DFT results

Calculations on an O atom (neighbours Ga at 1.89 Å (which has 4 O), Ga at 2.05 Å (5 O), In at 2.32 Å (5 O), In at 2.35 Å (5 O); 2.8 Å from the defect) at an O vacancy (charge 0; the missing O was bonded to 3 In and 1 Zn; nearest metals Zn at 1.6 Å, In at 1.6 Å, In at 2.3 Å, In at 2.5 Å and Ga at 3.6 Å) in amorphous InGaZnO4 with LAK ΔSCF on r²SCAN geometries (remark: not checked against measurements; a learned potential made the glass) yield an O 1s XPS binding energy shift vs. the mean over O atoms in the defect-free film of 0.26 eV.